Computed values

| formula | system | functional | remark | asymptotic reaction energy (separated reactants to separated products) [eV] |
|---|---|---|---|---|
| SiO2/Si(001) interface (model 2) | Si dangling bond (backed by three Si, a centre of the Pb family) near the interface, 1.1 Å into the Si from interface 1, total charge 0, reaction: Si• + H2 → Si-H + H | HSE06 hybrid DFT | one path at one site in one model; this method missed its lab check | 1.19 |